{"formula": "the second transition state in the aqueous cleavage of the B-N bond of B(NH2)2-NHB(NH2)2 (a cluster model of boron nitride) by H3PO4", "case": "3 further explicit waters, etchant at 1 mol/L, associative path; at this point: H transfer", "xc": "ωB97M-V/SMD//B3LYP-D4", "WBI of the B–N bond to the leaving group": 0.80, "intrinsic atomic orbital (IAO) charge on the B center [e]": 0.80, "IAO charge on the leaving N [e]": -0.82}